DFT results

According to B3LYP-D4/C-PCM with no outer waters, aqueous-phase [Pb(NH2OH)(OH)(H2O)4]+ (distorted pentagonal pyramidal, singlet, ligand bound by 1 amine N, protonated at O on N; ligand, in any protonation state: hydroxylamine) has a Pb–N coordination bond length for the ligand's amine group of 2.619 Å, a Pb–OH distance of 2.266 Å, a shortest bond distance between lead and an aqua ligand of 2.654 Å and a greatest lead–oxygen bond length to an aqua ligand of 2.929 Å.